When the decomposition of SiF₂* into SiF* and F* over Si/Ti-terminated TiSi₂(131) in the C54 phase (lattice constants ordered a < b < c) is calculated with rev-vdW-DF2 (remark: this method missed its lab check), the barrier height from the adsorbed reactant to the transition state is 0.05 eV and the transition-state energy relative to the gas-phase reactant is -2.45 eV.
We ran RPBE//rev-vdW-DF2 on the reaction HCOOH* → HCO* + OH* on Ir(111) precovered with 2.5 Me-amd per nm² (1.61 nm² cell, Me-amd: N,N'-dimethylacetamidinate) and found that its barrier height from the adsorbed reactant to the transition state is 1.08 eV and its activation energy of the reverse reaction from the separately adsorbed products is 0.51 eV.
We ran optB88-vdW//rev-vdW-DF2 on chlorine loss from adsorbed SiHCl (SiHCl* → SiH* + Cl*) on the Ni/Si-terminated NiSi(010) slab with bulk axes b < a < c (remark: the same calculation in rev-vdW-DF2 missed its lab check; the saddle is mainly another motion than the bond's breaking) and found that its barrier height from the adsorbed reactant to the transition state is 0.40 eV.
We ran optB88-vdW//rev-vdW-DF2 on the reaction RhCl(CO)2* → RhCl(CO)* + CO* on Si-terminated MnP-type RhSi(011) (axes b < a < c) precovered with 12.6 H per nm² (1.58 nm² cell) (remark: the same calculation in rev-vdW-DF2 missed its lab check on clean surfaces' barriers; the layer rearranges into a higher form than its reference, and a lower one may exist; it may split as it lands; the barrier may be too high, as the path starts above the reactants' lowest state; the saddle has no imaginary mode on a rigid slab) and found that its barrier height from the adsorbed reactant to the transition state is 1.38 eV.
We ran r2SCAN+rVV10//rev-vdW-DF2 on cyclo[CH(SiI)CHCHCHCH]_ads → cyclo[CH(Si)CHCHCHCH]_ads + I_ads at the Co/Si-terminated CoSi₂(110) surface (remark: the same calculation in rev-vdW-DF2 missed its lab check) and found that its barrier height from the adsorbed reactant to the transition state is 0.28 eV.
When the reaction CH3C* → CH3* + C* on Al/Cu-terminated η2-CuAl(001) (axes b < c < a) is calculated with r2SCAN+rVV10//rev-vdW-DF2 (remark: the same calculation in rev-vdW-DF2 missed its lab check), the barrier height from the adsorbed reactant to the transition state is 2.02 eV.
When the reaction Ru(EtCp)2* → Ru(EtCp)* + (EtCp)* on Al-terminated RuAl(100) precovered with 1.9 CH3CH(CH2)CH3 per nm² (simulation cell of 1.61 nm² in the surface plane) is calculated with RPBE//rev-vdW-DF2 (remark: the path may rise further; only an estimate, as no saddle converged; the reactant is unbound in this method, so this means little), the barrier height from the adsorbed reactant to the transition state is 3.66 eV.
We ran r2SCAN+rVV10//rev-vdW-DF2 on the reaction chd* → cyclo[CH2CHCHCHCHCH]* + H* on Mo(110) precovered with 3.6 N(CH3)2 per nm² (1.12 nm² cell, chd: 1,3-cyclohexadiene) (remark: the same calculation in rev-vdW-DF2 missed its lab check on clean surfaces' barriers; the layer rearranges into a higher form than its reference, and a lower one may exist) and found that its barrier height from the adsorbed reactant to the transition state is 0.24 eV and its transition-state destabilization relative to the clean surface, both energies referenced to the gas (positive = less stable) is 1.52 eV.
We ran r2SCAN+rVV10//rev-vdW-DF2 on Nb(CH₃)₃Cl₂(a) → Nb(CH₃)₃Cl(a) + Cl(a) on Si-terminated NbSi₂(101̄2) predosed to a coverage of 9.8 H atoms/nm² (simulation cell of 1.53 nm² in the surface plane) (remark: the same calculation in rev-vdW-DF2 missed its lab check on clean surfaces' barriers; the layer rearranges into a higher form than its reference, and a lower one may exist; the saddle has no imaginary mode on a rigid slab; the surface itself rearranges) and found that its barrier height from the adsorbed reactant to the transition state is 0.44 eV.
We ran r2SCAN+rVV10//rev-vdW-DF2 on the reaction AlH3(N(CH3)3)* → AlH3* + N(CH3)3* on Al/Sc-terminated Al3Sc(111) precovered with 2.5 acac per nm² (2.03 nm² cell, acac: acetylacetonate) (remark: the same calculation in rev-vdW-DF2 missed its lab check on clean surfaces' barriers; it may split as it lands; the barrier may be too high, as the path starts above the reactants' lowest state) and found that its barrier height from the adsorbed reactant to the transition state is 1.41 eV.
We ran optB88-vdW//rev-vdW-DF2 on the conversion of surface-bound HCHO to surface-bound CH₂ and one O adatom on Ru(0001) with acac preadsorbed at an areal density of 2.5 nm⁻² (1.59 nm² cell, acac: acetylacetonate) (remark: the same calculation in rev-vdW-DF2 missed its lab check on clean surfaces' barriers; the barrier may be too high, as the path starts above the reactants' lowest state) and found that its barrier height from the adsorbed reactant to the transition state is 1.04 eV and its activation energy of the reverse reaction from the separately adsorbed products is 2.00 eV.
When Ti(CH₃)Cl₃(a) → Ti(CH₂)Cl₃(a) + H(a) on Al-terminated Al₃Ti(110) predosed to a coverage of 10.0 Cl atoms/nm² (simulation cell of 1.4 nm² in the surface plane) is calculated with r2SCAN+rVV10//rev-vdW-DF2 (remark: the same calculation in rev-vdW-DF2 missed its lab check on clean surfaces' barriers; the surface itself rearranges; an adsorbed state may be short-lived; the layer has a lower arrangement that the search missed; the layer rearranges into a higher form than its reference, and a lower one may exist; may include a further rebuilding of the surface; a lower path may have been missed), the barrier height from the adsorbed reactant to the transition state is 2.35 eV.